Computed values

Compound  Space group  System  Theory  Remark  Result
zirconium pyrophosphate (001)  Pnnm  8.2 Å slab  hybrid DFT (HSE06)  -  valence band maximum below the vacuum level 8.4 eV
Au<sub>3</sub>Hf<sub>2</sub> (110)  I4/mmm  7.3 Å slab  hybrid DFT (HSE06)  doubtful: it includes the strain energy of another functional's geometry  surface formation energy 1.4 J/m²
CaGa<sub>3</sub>Zn  I-4m2  neutral Ga vacancy defect (5-fold site), pure-element reservoirs, 25-atom supercell  DFT (r2SCAN)  -  E<sub>f</sub> 1.3 eV
CsFSrTe  P4/nmm  -  DFT (PBEsol)  -  hole effective mass m<sub>h</sub>* harmonically averaged over directions 1.026 m0; G<sub>VRH</sub> 8.93 GPa; Young's modulus (Voigt–Reuss–Hill average) 24.19 GPa; single-crystal elastic constant C11 34.53 GPa; single-crystal elastic constant C12 24.47 GPa; single-crystal elastic constant C13 18.97 GPa
GaOSc<sub>2</sub>Y  Cmcm  -  WC  doubtful: it includes the strain energy of another functional's geometry  enthalpy of mixing ΔH<sub>mix</sub> from the Cmcm end members Y<sub>3</sub>GaO and Sc<sub>3</sub>GaO 40.23 meV per atom
chalcopyrite GeSb<sub>2</sub>Zn  I-42d  -  DFT (r2SCAN)  -  lattice parameter along the a axis 6.129 Å; c lattice constant 12.12 Å
InN<sub>3</sub>ScY (010)  Pmmn  9.4 Å slab  hybrid DFT (HSE06)  -  surface formation energy 1.0 J/m²
O<sub>5</sub>TiV<sub>2</sub> (001)  Cmcm  14.6 Å slab  HSE12  -  computed band-gap energy 2.6 eV
TaNb3Pt8  Immm  -  r²SCAN+SOC  -  DOS within ~0.4 eV of E<sub>F</sub> 0.422 states/eV per atom
CoGe<sub>3</sub>NiPd<sub>2</sub>Zr<sub>2</sub>  Amm2  -  HSE12s  doubtful: the cell and its end members may not have kept one structure  enthalpy of mixing ΔH<sub>mix</sub> from the Amm2 end members Zr<sub>2</sub>CoPd<sub>3</sub>Ge<sub>3</sub> and Zr<sub>2</sub>CoNi<sub>3</sub>Ge<sub>3</sub> 20.32 meV per atom
IrNb (100)  Pmma  6.8 Å slab  hybrid DFT (HSE06)  -  work function Φ 4.5 eV
Ca2TiIr3  P63/mmc  neutral Ca-on-Ir antisite, 36-atom cell, from the pure elements  PET-OMAD-S (machine-learned potential)  -  E<sub>f</sub> 2.8 eV
Zn2GeSiAs4  I-4, No. 82  -  MS1  -  volume 22 Å³/atom
MgIrSn  P4/nmm  -  vdW-DF-cx+SOC  -  computed band-gap energy 0.0 eV
AsLa<sub>4</sub>N<sub>3</sub>  Pm-3m  -  DFT (PBEsol)  -  bulk elastic modulus 101 GPa
LaRhNiGa2  P4/nmm  neutral Rh-on-Ni antisite, 30-atom cell  hybrid DFT (HSE06)  -  DOS within ~0.4 eV of E<sub>F</sub> 0.418 states/eV per atom